Calculated properties

According to r²SCAN, the neutral Zr vacancy in m-zirconia (zirconium chemical potential at its upper limit) has a variation of the total magnetic moment of 0.0 μB.
At the r²SCAN level, the neutral Zr vacancy in alpha-barium hexafluorozirconate (zirconium chemical potential at its upper limit) shows a variation of the total magnetic moment of 0.0 μB.
At the r2SCAN+rVV10 level, a neutral C vacancy in C14H20Br3IN2 (C2/c) (site 8f at 0.19 0.31 0.07, C-rich) shows a variation of the total magnetic moment of 0.0 μB.
According to r²SCAN, the neutral Hg vacancy in MgHgS$_{2}$ (R3m, #160) (mercury chemical potential at its upper limit) has a variation of the total magnetic moment of 0.0 μB.
At the r2SCAN+U level, a neutral O vacancy in Fe2BP3O12 (P63/m) (site 12i at 0.16 0.73 0.58, O-rich) shows a variation of the total magnetic moment of 0.0 μB.
At the r2SCAN+U level, the neutral O vacancy in Y$_{2}$MoO$_{5}$ (Pnma, #62) (O-rich chemical potential, lattice site 4c, frac. coords. [0.0, 0.25, 0.93]) shows a variation of the total magnetic moment of 2 μB.
According to r²SCAN, a neutral Ti vacancy in karrooite (MgTi2O5) (Cmcm) (Ti-rich) has a variation of the total magnetic moment of 0.0 μB.
According to r2SCAN+rVV10, a neutral Si vacancy in orthorhombic SiAs2 (Pbam) (site 4h at 0.19 0.76 0.5, Si-rich) (remark: ends as As on Si's site beside a vacancy of As) has a variation of the total magnetic moment of 0.0 μB.